crystal, space group, functional, remark, maximum zone-center phonon frequency (no LO-TO splitting) [cm-1]
In2B2P3As, No. 115, DFT-LDA, without LO-TO splitting, 631